Calculated properties

Task: estimate the rev-vdW-DF2 result for solid In(C12H22N3)(Me)2 (C12H22N3 has SMILES CN(C)Cc1ccc(CNC(C)(C)C)[n-]1) (molecular crystal, space group P21/c, Z = 4 in the primitive cell, hypothetical structure based on the Al analogue) (remark: the real compound may be bridged, and far less volatile).
Answer: average In-N bond distance 2.341 Å, average In-C bond distance 2.181 Å, intermolecular d$_{min}$(C···H) 2.25 Å, shortest nonbonded H...H distance between molecules 2.15 Å, intermolecular d$_{min}$(N···C) 3.27 Å and intermolecular d$_{min}$(In···C) 4.20 Å